First-principles data

gas-phase EI fragmentation MoO2I + e⁻ → [MoO2]⁺ + I + 2e⁻ | PBE0-D3(BJ)//ωB97X-D3(BJ) (remark: not checked against measurements) | 0 K thermochemical threshold energy: 11.89 eV
AlN(10-10), with one OH on each top Al and one H on each top N, etch step *Al + *OH + HCl(g) → *Al-Cl + H2O(g) (HCl turning OH into H2O), 0.93 nm² cell | RPBE//r²SCAN+rVV10 (remark: not checked against measurements; the surface is metastable, as it has a lower form) | reaction energy from separated reactants to separated products: -0.09 eV | E(adsorbed products) − E(separated reactants): -0.16 eV | E_des of the gaseous product: 0.07 eV
Mg-Ti co-doped wurtzite AlN with 12.5% Mg and 12.5% Ti on the cation sites, stress-free, Al36Mg6Ti6N48 SQS supercell, one configuration, monodomain | DFT-LDA (remark: the same calculation in r2SCAN+rVV10 missed its lab check) | d33 piezoelectric coefficient: 13.1 pm/V | d31 piezoelectric coefficient: -4.8 pm/V | d15 piezoelectric coefficient: -2.7 pm/V | clamped-film piezoelectric coefficient d33,f along c: 8.46 pm/V
hydroxylated α-Al2O3(0001) with a bridging OH density of 15.3 nm⁻², band of the bend of OH bonded to two Al (the highest in wavenumber of 3 such; 6 modes per cell) at the reacting site before the step O-H* + HfCl4 → O-HfCl3* + HCl, computational cell 1.4 nm² in area | rev-vdW-DF2 (remark: not checked against measurements) | infrared band strength per cell for out-of-plane polarisation: 49 km/mol
t-phase HfO2 (P42/nmc) with 3.12% Be (cation-site basis) and 1.56% compensating O vacancies (O-site basis), cell and ions relaxed to zero stress, single Hf31BeO63 SQS cell | DFT-LDA (remark: not checked against measurements; the tetragonal cell is distorted, and is tetragonal only on average; the cell is held, and may deform if free) | average ion-clamped dielectric constant ε_∞: 5.09
pentatitanium trisilicide [P63/mcm], antisite titanium on the silicon sublattice | PBEsol + dilute-defect thermodynamics (remark: not checked against measurements) | effective defect formation energy in the stoichiometric compound at low temperature: 1.46 eV
the reaction SiH3Cl* → SiH2Cl* + H* on Ni/Si-terminated NiSi(111) precovered with 2.6 Si per nm², 1.16 nm² cell | RPBE//rev-vdW-DF2 (remark: the reactant is unbound in this method, so this means little) | energy barrier for the surface reaction from the adsorbed initial state: 0.50 eV
clean (110)-oriented GaAs surface, neutral C atom on As's site, slab model with a 1.35 nm² lateral cell | HSE06-D3(BJ)//r²SCAN+rVV10 (remark: r2SCAN+rVV10 missed its lab check; its electronic state is in doubt) | ΔE_seg(L6→L1, the top layer), negative for favourable segregation: -0.13 eV | energy change on moving the atom from the sixth layer to the second layer: -0.20 eV | energy change on moving the atom from the sixth layer to the third layer: 0.08 eV | segregation energy from the sixth to the fourth atomic layer, negative if favourable: -0.05 eV
gas-phase electron-impact dissociative ionization HfF3Cl + e⁻ → F⁺ + HfF2Cl + 2e⁻ | CCSD(T)//ωB97X-D3(BJ) (remark: not checked against measurements) | 0 K thermochemical threshold energy: 24.25 eV
TaNiB2 [Pnma], structure optimized with r2SCAN, axes chosen so that c > a > b | LAK | average Fermi velocity: 4.41 ×10⁵ m/s
gaseous NbO2F, name: fluorodioxoniobium | ωB97X-D3(BJ) | Hirshfeld atomic charge of Nb: 1.15 e | Hirshfeld net atomic charge on each oxygen: -0.42 e | Hirshfeld atomic charge of F: -0.30 e
clean (111) surface of rhodium, N atom (bonded to N, and to 2 Rh of the surface) of intact adsorbed N2O, 1.01 nm⁻² coverage | r²SCAN+rVV10 (remark: at best metastable, as a reacted form is lower) | N-N bond distance: 1.35 Å | distance from adsorbate N to the bonded surface Rh atom: 2.03 Å | vertical position with respect to the top non-H surface atom prior to adsorption: 1.6 Å
lone Ta adatom on the bare (001) facet of tetragonal W2N (isotypic with β-Mo2N), adsorption only, no surface reaction | DFT (PBEsol) (remark: the same calculation in r2SCAN+rVV10 missed its lab check; rests on an intact structure that is metastable against reacting with the surface; the surface is metastable, as it has a lower form) | adatom adsorption energy vs. free atom, sign chosen so that positive means bound: 7.33 eV
dissociative ionization of gaseous C5F10O to (CF3)2CFCO⁺ + CF3 + 2e⁻ by electron impact, parent molecule: perfluoro(3-methyl-2-butanone) | PBE0-D3(BJ)//ωB97X-D3(BJ) | 0 K thermochemical threshold energy: 11.81 eV
SiHF adsorbed on the Si-terminated CoSi2(111) surface | rev-vdW-DF2 | net Bader charge of the adsorbate: 0.12 e | adsorption-induced work function change at a coverage of one adsorbate per 1.12 nm²: 0.05 eV | ω_max of the adsorbate (harmonic): 2145 cm⁻¹
gas-phase reaction GaBr → Ga + Br | ωB97M(2)//PBE0-D3(BJ) (remark: not checked against measurements) | DH_298 (bond dissociation enthalpy): 403.4 kJ mol⁻¹